1. TaW2CN2 (space group P3m1): GGA-PBEsol formation enthalpy -0.58 eV/atom
2. hexagonal MnFe (space group P6mm, #183): MACE-MPA-0 (machine-learned potential) formation enthalpy 0.11 eV/atom
3. tetragonal AgAlSiS4 (space group I-4, #82): MS0 formation enthalpy -0.79 eV/atom
4. orthorhombic ZrCoGa2 (space group Cmcm, #63): LDA (remark: doubtful: it includes the strain energy of another functional's geometry) formation enthalpy -0.62 eV/atom
5. monoclinic TaTi2W3Al2 (space group C2, #5): AM05 (remark: doubtful: it includes the strain energy of another functional's geometry) formation enthalpy -0.12 eV/atom
6. cubic CaIn5O8 (space group F-43m, #216): HSE (remark: doubtful: it includes the strain energy of another functional's geometry) formation enthalpy -1.78 eV/atom
7. orthorhombic USb2 (uranium diantimonide) (space group Pnma, #62): HSE (remark: doubtful: it includes the strain energy of another functional's geometry) formation enthalpy -0.74 eV/atom [observed: USb2 (P4/nmm): formation enthalpy = -41.5 kcal/mol (298.15 K)]
8. monoclinic Pb2ZnSn3S6 (space group C2/m, #12): HSE (remark: doubtful: it includes the strain energy of another functional's geometry) formation enthalpy -0.44 eV/atom